Calculated properties

Si, complex of an aluminum substitutional and a sulfur substitutional (AlSi–SSi), in its lowest form at each charge
functional: HSE
hydrostatic strain-induced shift in formation energy for charge state q = 0 at ΔV/V = -1.5%: 30 meV
hydrostatic strain-induced shift in formation energy for charge state q = 0 at ΔV/V = +1.5%: -48 meV
formation energy relative to the unstrained crystal at -2% biaxial strain in the (001) plane, most stable orientation, defect charge 0: -11 meV
formation energy relative to the unstrained crystal at +2% biaxial strain in the (001) plane, most stable orientation, defect charge 0: -138 meV
change in defect formation energy at -1% strain under uniaxial stress along [110] for charge state 0, most favorable orientation: -15 meV
change in defect formation energy at +1% strain under uniaxial stress along [110] for charge state 0, most favorable orientation: -67 meV